Within r²SCAN, orthorhombic Cs2CoO3 (Cmcm) is found to have a net magnetic moment of 0.0 μB per atom.
Co2SnBr6 (I4mm) was studied in r²SCAN+rVV10, where its net magnetic moment equals 0.0 μB per atom.